Computed values

formula, case, method, remark, "ΔEa,app (covered − clean), with gas-phase reference states [eV]"
the reaction AlH3(N(CH3)3)* → AlH3* + N(CH3)3* on Al/Ni-terminated NiAl(110) precovered with 3.0 (EtCp) per nm², 1.64 nm² cell, rev-vdW-DF2, "this method missed its lab check on clean surfaces' barriers; the layer rearranges into a higher form than its reference, and a lower one may exist; only an estimate, as no saddle converged; the clean surface's cell may differ in width; the clean surface's value is doubtful", 0.64
"SiH₂Cl₂* → SiH₂Cl* + Cl* step on Ni/Si-terminated NiSi(111) carrying 1.9 preadsorbed N,N'-dimethylacetamidinate (Me-amd) ligands per nm²", "1.54 nm² cell, Me-amd: N,N'-dimethylacetamidinate", optB88-vdW//rev-vdW-DF2, the same calculation in rev-vdW-DF2 missed its lab check on clean surfaces' barriers; the search may have missed a lower arrangement of the layer; getting through the layer probably has a higher barrier; an earlier saddle may be higher; the clean surface's cell may differ in width; the clean surface's value is doubtful; it binds differently on the clean surface; the top lies below the separated reactants or products, -0.66
"dissociation of adsorbed SiH₃Cl into adsorbed SiH₃ and Cl on I-covered, Si-terminated tetragonal MoSi₂(112) (5.6 I nm⁻²)", 1.24 nm² surface supercell, rev-vdW-DF2, "this method missed its lab check on clean surfaces' barriers; the barrier may be too high, as the path starts above the reactants' lowest state; the surface itself rearranges; the layer rearranges into a higher form than its reference, and a lower one may exist; the search may have missed a lower arrangement of the layer; it binds differently on the clean surface", 1.24
reaction Co(tmeda)Cl2* → Co(CH3N(CH3)CH2CHN(CH3)CH3)Cl2* + H* on Si-terminated CoSi2(111) precovered with 16.1 Si per nm², "1.49 nm² cell, tmeda: tetramethylethylenediamine", RPBE//rev-vdW-DF2, "the clean surface was searched harder than the layer; only an estimate, as no saddle converged; a reactant or product has no intact minimum; the clean surface's value is doubtful; it binds differently on the clean surface", 0.13